Calculated properties

| Formula | Space group | Theory | Result |
|---|---|---|---|
| RbLaPuBr6 | P-31c, No. 163 | r2SCAN+U | site-projected magnetic moment of La 0.06 μ_B; site-projected magnetic moment of Pu 5.53 μ_B |
| TlUSe2F | P21/m, No. 11 | r2SCAN+rVV10 | site-projected magnetic moment of U 1.61 μ_B |
| CrNi2Pd6 | C2/m, No. 12 | DFT-r2SCAN | site-projected magnetic moment of Cr 3.14 μ_B; site-projected magnetic moment of Ni -1.09 μ_B |
| VCr2Si6 | C222 | DFT-r2SCAN | site-projected magnetic moment of V 0.20 μ_B; site-projected magnetic moment of Cr 0.44 μ_B |
| Ti4MoCo | Cmmm, No. 65 | DFT-r2SCAN | site-projected magnetic moment of Mo -0.07 μ_B; site-projected magnetic moment of Co 1.26 μ_B |
| NaCl-type AmTe | - | r2SCAN+rVV10 | site-projected magnetic moment of Am 6.62 μ_B; site-projected magnetic moment of Te -0.09 μ_B |
| AgPu2F8 | P-1, No. 2 | r2SCAN+U | site-projected magnetic moment of Pu 3.99 μ_B |
| CsEuCl3 | Pm-3m, No. 221 | r2SCAN+rVV10 | site-projected magnetic moment of Eu 6.84 μ_B |
| EuRh3B | Pm-3m, No. 221 | DFT-r2SCAN | site-projected magnetic moment of Eu 6.50 μ_B; site-projected magnetic moment of Rh -0.38 μ_B; site-projected magnetic moment of B 0.04 μ_B |
| MnU2O2Se3 | I4/mmm, No. 139 | DFT-r2SCAN | site-projected magnetic moment of Mn 4.19 μ_B; site-projected magnetic moment of U 1.88 μ_B; site-projected magnetic moment of O -0.04 μ_B |
| Fe2PaTiO6 | P1, No. 1 | r2SCAN+U | site-projected magnetic moment of Pa 0.05 μ_B; site-projected magnetic moment of Ti 0.66 μ_B |
| LuFe4B | P6/mmm, No. 191 | DFT-r2SCAN | site-projected magnetic moment of B -0.19 μ_B |